O-site N near the a-Al2O3/a-InGa3Zn2O8 interface, 1.1 Å into the amorphous InGa3Zn2O8 from interface 1, at a site bonded to 2 Ga + 1 In by r²SCAN (remark: one site in one model; a metastable level in HSE06; the glass itself may hold the carrier; includes a wider rearrangement of the stack; not converged with the cell's size; the same calculation in HSE06 missed its lab check) -> E(+2/+1) − E_V, with E_V of amorphous InGa3Zn2O8 1.49 eV, E(+1/0) − E_V, with E_V of amorphous InGa3Zn2O8 1.30 eV
Hf-site Zn near the a-HfO2/a-InGa3Zn2O8 interface, 1.0 Å into the amorphous HfO2 from interface 1, at a site bonded to 5 O by HSE06 (remark: one site in one model; a metastable level; involves a charge at which the stack's own anions bond to each other; this method missed its lab check) -> E(0/-1) − E_V, with E_V of amorphous InGa3Zn2O8 2.58 eV, (0/-1) charge transition level below the CBM of amorphous InGa3Zn2O8 0.28 eV, E(0/-1) − E_V, with E_V of amorphous HfO2 2.03 eV, (0/-1) charge transition level below the CBM of amorphous HfO2 3.53 eV